Simulation summary

Crystal, Symmetry, System, Theory, Remark, Result
monoclinic HfZrO4, Pc, "lanthanum substituting for zirconium complexed with yttrium substituting for hafnium, ordered alloy structure", r²SCAN, -, transition level above valence band (0/-2) 0.28 eV
triclinic CdCON2H4Cl2, P-1, sulfur substituting for nitrogen, HSE06, -, transition level above valence band (+1/-1) 3.36 eV; transition level below conduction band (+1/-1) 1.89 eV
monoclinic La2ZnTiO6, P2_1/c, lithium substituting for zinc, HSE06, -, transition level above valence band (+1/-1) 0.48 eV; transition level below conduction band (+1/-1) 4.21 eV
triclinic Ca4P6O19, P-1, "lanthanum substituting for calcium, lattice site 2i, frac. coords [0.19, 0.01, 0.63]", r2SCAN with HSE06 band edges, -, transition level above valence band (-2/-3) 5.18 eV; transition level below conduction band (-2/-3) 2.26 eV
tetragonal AgGa2AsSe2, I-4m2, arsenic on the selenium site, DD-RSH-CAM, further charges may be stable, transition level above valence band (0/-1) 0.91 eV; transition level below conduction band (0/-1) 0.28 eV
SrMgGe, Pnma, Al on Mg's site, r2SCAN with HSE06 band edges, further charges may be stable, transition level above valence band (+1/0) 0.39 eV; transition level below conduction band (+1/0) 0.01 eV
trigonal In2TeO6, P321, native oxygen interstitial, HSE06, -, transition level above valence band (+2/+1) 0.80 eV; transition level below conduction band (+2/+1) 2.28 eV; transition level above valence band (+1/0) 1.66 eV; transition level below conduction band (+1/0) 1.43 eV
β-Si3N4, -, silicon vacancy complexed with an interstitial oxygen atom, HSE06, v_Si–O_i(+2) can rearrange into a lower defect; v_Si–O_i(0) can rearrange into a lower defect; v_Si–O_i can rearrange into a lower defect, transition level above valence band (+2/0) 0.92 eV; transition level below conduction band (+2/0) 4.86 eV
BaSbO2Cl, Cmcm, O vacancy, r2SCAN with HSE06 band edges, further charges may be stable, transition level above valence band (+2/0) 1.53 eV; transition level below conduction band (+2/0) 2.45 eV; transition level above valence band (0/-1) 3.41 eV; transition level below conduction band (0/-1) 0.57 eV; transition level above valence band (-1/-2) 3.86 eV; transition level below conduction band (-1/-2) 0.12 eV
triclinic AlVO4, P-1, "erbium substituting for vanadium, lattice site 2i, frac. coords [0.2, 0.1, 0.84]", HSE06, 4f levels left out, transition level above valence band (-1/-2) 2.67 eV; transition level below conduction band (-1/-2) 2.04 eV
orthorhombic La4SiO8, Pnma, "carbon substituting for oxygen, direct coordinates 0.34 0.25 0.76, Wyckoff symbol 4c", HSE06, further charges may be stable, transition level above valence band (+4/+3) 2.45 eV; transition level below conduction band (+4/+3) 3.25 eV; transition level above valence band (+3/+2) 2.84 eV; transition level below conduction band (+3/+2) 2.86 eV; transition level above valence band (+2/-1) 2.89 eV; transition level below conduction band (+2/-1) 2.81 eV
rhombohedral Zn2SeS, R3m, nitrogen substituting for selenium, r2SCAN with HSE06 band edges, -, transition level above valence band (0/-1) 0.10 eV; transition level below conduction band (0/-1) 2.51 eV